Simulation summary

compound, system, theory, remark, result
hydroxylated (0001) surface of α-Al2O3 with a bridging OH density of 15.3 nm⁻², "C atom (in C8H17Cu2N2; bonded to 3 H and C; C-C 1.53 Å; one of 4 alike) of the adsorbed product of the step O-H* + [Cu(iPr-amd)]2 → O-Cu2(iPr-amd)* + HiPr-amd (iPr-amd = N,N'-diisopropylacetamidinato), surface coverage 0.73 nm⁻²", r²SCAN on r²SCAN+rVV10 geometries, the product may have lower forms, "Bader charge of C (ground state) -0.03 e; Bader charge of C (with the core hole, counting its charge) -1.13 e; adsorbate's gain of Bader electrons with the core hole (which overstates the charge transfer) 0.11; range of the initial-state C 1s shifts over the like atoms (highest less lowest) 0.16 eV"
the reaction Al(N(CH3)2)Cl2* → Al(N(CH3)2)Cl* + Cl* on Al/Cu-terminated η2-CuAl(001) (axes b < c < a), -, rev-vdW-DF2, this method puts whole depositions too far uphill, reaction energy (each species adsorbed separately) 0.03 eV